First-principles data

## CuZnF₄ [C2/c, no. 15]
HSE06 results
largest sphere-integrated Cu moment magnitude: 0.82 Bohr magnetons